Pd3Nb2O8 (P-1) | HSE06 | calculated band gap: 2.1 eV
MgZn$_3$Se$_2$Te$_2$ (P3m1), P = 4 GPa | r²SCAN | lowest ω$_{opt}$(Γ) (< 0 if imaginary): 25.29 cm^-1
GeSbSe$_3$ (R$\bar{3}$) | LDA | volume per atom: 25 Å^3/atom
Mg$_9$CdIn$_2$ (P$\bar{3}$m1) | PBEsol | volume per atom: 22 Å^3/atom
RuSn (P6$_3$/mmc) | HISS | lowest ω$_{opt}$(Γ) (< 0 if imaginary): -31.70 cm^-1
Zn$_2$CdSe$_2$Te (Cmc2$_1$) | PET-MAD-S 1.6 (machine-learned potential) | bulk elastic modulus: 51 GPa
Cd$_2$HgSeTe$_2$ (Cm), +1.12% shear, axes [001] and [010] | HSE06 | lowest ω$_{opt}$(Γ) (< 0 if imaginary): 30.07 cm^-1
ZnCoP$_2$O$_7$ (P1) | HISS | largest atomic spin magnetic moment: 2.688 Bohr magnetons